Simulation summary

When a (010) film of In5P4Sb (about 11 Å thick ({110} on the underlying cubic axes)) is calculated with PBEsol, the ionization potential (IP) is 4.7 eV.
When a neutral missing carbon atom (site 2 of 3) in Ti3V2C5 in C2/m (periodic cell with 30 atoms) is calculated with TASK, the electronic density of states near the Fermi level (within about 0.4 eV) is 0.294 states/eV per atom.
When the (100) surface of InAl2As3 in Pmn21 (12.3 Å film) is calculated with PBEsol+D3, the ionization potential (IP) is 5.2 eV.
When cobalt incorporated on the aluminum sublattice in AlB2 in P6/mmm (1 out of 18) is calculated with r2SCAN, the spin polarisation near the Fermi level is -13.12 % and the max. atomic spin moment m_s is 1.770 μB.
When the (11-20) surface of Rb2LiAlF6 in P-3m1 (5.9 Å film) is calculated with HSE06, the computed bandgap energy is 7.4 eV.
When RbAgO2 in Pmmm is calculated with r2SCAN, the lattice parameter a is 3.046 Å, the unit-cell edge length b is 3.776 Å and the c-axis length is 6.012 Å.
When a (0001) film of Ni2Sn3 (about 12 Å thick, with Ge for the outermost Sn) is calculated with PBEsol+DMFT, the largest persistent d-electron local moment in the paramagnet is 0.050 μB, the max. instantaneous d moment is 0.990 μB and the quasiparticle mass renormalisation is 1.170.
We ran HSE06 on the WIrCo2 (010) surface in Cmcm (8.9 Å thick) (remark: doubtful) and found that its work function Φ is 5.0 eV.
When the YNiGe3 (100) surface in Cmmm (4.0 Å thick) is calculated with HISS (remark: doubtful: it includes the strain energy of another functional's geometry), the specific surface energy is 1.3 J m⁻².
When an atomically thin sheet of V2MnBr6 in C2/m (N = 2 layers) is calculated with rVV10 (remark: not the ground state), the electron effective mass is 1.49 mₑ.
We ran r2SCAN on the FeF2 (110) surface in C2/m (12.0 Å thick) (remark: not the ground state) and found that its max. atomic spin moment m_s is 3.794 μB.
We ran r2SCAN+rVV10 on an atomically thin sheet of Ge4SSe2Te in Pm (number of layers: 1) and found that its ionization potential (IP) is 4.8 eV.